Computed values

Within harmonic transition-state theory on optB88-vdW//rev-vdW-DF2, SiHCl* dissociation into SiH* and Cl* on the Si-terminated C49-TiSi2(021) surface (a < c < b) (remark: the same calculation in rev-vdW-DF2 missed its lab check on barriers) is found to have a log10 of the forward rate constant in s⁻¹ (200 °C) of 9.7, a log10 of the forward rate constant in s⁻¹ (300 °C) of 10.2, a log10 of the forward rate constant in s⁻¹ (400 °C) of 10.6 and a log10 of the backward rate constant in s⁻¹ (300 °C, per site at unit coverages) of 5.6.
Within r2SCAN meta-GGA, a free-standing 0.63 nm diameter [001] nanowire of WSi2 (space group I4/mmm) (18 atoms per repeat, as W6Si12, 300 K, current along the wire) (remark: not checked against measurements) is found to have a ballistic conductance of 2.92 G₀, a ballistic conductance per cross-sectional area of 0.730 ×10¹⁵ S/m², a ratio to the bulk's ballistic conductance per area of 5.42 and a ratio to the bulk's conductivity (at the same constant relaxation time) of 2.76.
Within transition-state theory on r²SCAN+rVV10, H2 adsorbed on methylated amorphous SiO2 (a model of SiOCH), with 2.8 Si-CH3 and 1.4 OH per nm², carrying the product of O-H* + Ru(EtCp)(dmpd) → O-Ru(EtCp)* + Hdmpd (1.45 nm² cell, gas at 10 Pa) (remark: not checked against measurements; one patch of a glass that a learned potential made; the precursor's own reaction is doubtful; the slab may have a lower form) is found to have a log10 of the equilibrium fractional coverage by the intact molecule, ignoring reactions (250 °C) of -6.1.
The reaction Si-CH3 + HCl → Si-Cl + CH4 of one molecule with one Si-CH3 bond in organosilicate glass (SiCOH) with two methyl groups to three Si (modelled as Si27C18O45H54) (at one 1.83 Å bond picked for a low transition state, with the attacked Si bonded to 3 O and 1 C, and the leaving C to 3 H and 1 Si at angles of 111°, 111° and 111° to the bond) was studied in rev-vdW-DF2 on r²SCAN+rVV10 geometries (remark: the same calculation in r2SCAN+rVV10 missed its lab check on reaction energies; the glass is a bond-switching model), where its reaction energy (from the free gas and the empty glass, with the by-product removed to the gas, negative if favourable) equals -0.84 eV.
Within DD-r²SCAN, vanadium incorporated on the gallium sublattice in indium gallium zinc oxide (InGaZnO4) (space group P2/m, no. 10) (with its cations ordered, net spin 0 μB at charge +2 and 1 μB at charge +1) is found to have a transition level above valence band (+2/+1) of 1.83 eV and a transition level below conduction band (+2/+1) of 2.25 eV.
Silver diffusing interstitially in titanium silicide (Ti5Si3) (space group P63/mcm, no. 193) was studied in r2SCAN meta-GGA, where its magnetic moment of Ag (in the lowest state) equals 0.0 μB, its relaxation volume (in the lowest state) equals 18.6 Å³, its shortest Ag-Ti distance (in the lowest state) equals 2.68 Å and its shortest Ag-Si distance (in the lowest state) equals 2.95 Å.
the bimolecular gas-phase insertion step SiH2 + MoO2Br2 → MoO2(SiH2Br)Br was studied in PW6B95-D3(BJ)//ωB97X-D3(BJ) (remark: the same calculation in ωB97M-V missed its lab check on activation energies), where its transition-state enthalpy at 298 K (relative to the separated reactants, singlet path, step 2 of 2) equals -171.9 kJ/mol.
One Xe atom in amorphous Si44N62H26 (a model of SiN:H at 20 at.% H concentration) (at one cell's bottleneck, in a ring of 8 Si and 8 N atoms, centred 1.27 Å from the nearest atom of the undisturbed glass, closest contact Xe to H 2.46 Å) was studied in r²SCAN+rVV10 (remark: the glass is a bond-switching model), where its length of the hop over the barrier equals 4.8 Å, its largest net move of an atom of the glass in the hop over the barrier equals 0.7 Å, its barrier of that single hop from its shallower side (at coarser settings) equals 2.56 eV and its barrier of that single hop from its deeper side (at coarser settings) equals 4.36 eV.